Calculated properties

Within HSE06, the oxygen-vacancy–hydrogen complex near the interface of Al2O3-capped cation-terminated In0.5Ga0.5As(001) (0.1 Å into the In0.5Ga0.5As from interface 1, the upper cation-terminated (001) face of In0.5Ga0.5As against Al2O3) (remark: one site in one model; one charge is only metastable; the passivant doesn't stay bonded at the defect; this method missed its lab check) is found to have a transition level above valence band of In0.5Ga0.5As (+1/0) of 1.20 eV, a transition level above valence band of In0.5Ga0.5As (+1/-1) of 1.09 eV and a transition level above valence band of In0.5Ga0.5As (0/-1) of 0.99 eV.

P vacancy (V_P) near the heterojunction of pseudomorphic In0.5Ga0.5As with InP(001) (8.2 Å into the InP from interface 1, at a site bonded to 4 In) was studied in HSE06 (remark: one site in one model; one charge is only metastable; this method missed its lab check), where its transition level above valence band of In0.5Ga0.5As (+1/0) equals 0.68 eV, its transition level below conduction band of In0.5Ga0.5As (+1/0) equals -0.16 eV, its transition level above valence band of InP (+1/0) equals 1.14 eV, its transition level below conduction band of InP (+1/0) equals 0.18 eV, its transition level above valence band of In0.5Ga0.5As (+1/-1) equals 0.58 eV and its transition level below conduction band of In0.5Ga0.5As (+1/-1) equals -0.07 eV.